Calculated properties

With PBE, we obtain for Ba₂ZrVS₆ (barium zirconium vanadium sulfide) (P3̄m1) (+0.75% biaxial strain in the (11-20) plane) an out-of-plane strain normal to (112̄0) of -0.428 %.
Calculations on dhcp Ag (+0.75% uniaxial strain along [1-100]) with PBEsol yield a mean density of states in a window of roughly ±0.2 eV centred on EF of 0.273 states/eV per atom, a mean Fermi speed of 13.53 10⁵ m/s, a strain energy of 0.307 meV atom⁻¹ and a longitudinal stress in uniaxial tension (+) or compression (−) of 0.788 GPa.
Calculations on In2GeSiO7 (Cm) (-3% biaxial strain in the (001) plane) with PBEsol yield a conduction-band effective mass of 0.30 m₀.
Calculations on Sr₂ZrSnO₆ (strontium zirconium tin oxide) (P4/mcc) with MACE-MPA-0 (machine-learned potential) yield a highest Γ-point phonon frequency of the simulation cell of 748.8 1/cm and a total energy with respect to the I4/m-ordered phase of 17.83 meV atom⁻¹.
With PET-MAD-S 1.6 (machine-learned potential), we obtain for Ge₂NbSi₂Ti₃ (Pmmm) an enthalpy of formation of -0.43 eV atom⁻¹.
Calculations on ZrNbN2 (P-6m2) (+1% biaxial strain in the (0001) plane, other dimensions held) with optB88-vdW yield a mean density of states in a window of roughly ±0.2 eV centred on EF of 0.418 states/eV per atom, a mean Fermi speed of 3.988 10⁵ m/s, a strain energy of 4.878 meV atom⁻¹ and a mean in-plane normal stress in the tension-positive convention of 6.472 GPa.
Calculations on intermetallic CuIn (P3m1) with PBEsol (remark: doubtful) yield a mean density of states in a window of roughly ±0.2 eV centred on EF of 0.389 states/eV per atom and a mean Fermi speed of 8.729 10⁵ m/s.
With WC, we obtain for RuFeCoSi (F-43m) (remark: doubtful) a mean density of states in a window of roughly ±0.2 eV centred on EF of 0.487 states/eV per atom and a spin polarization P close to the Fermi level of -31.91 %.